crystal	symmetry	method	C33 [GPa]	C44 [GPa]	C66 [GPa]
bismuth copper oxyselenide	P4/nmm	PBE0	109	31.1	49.1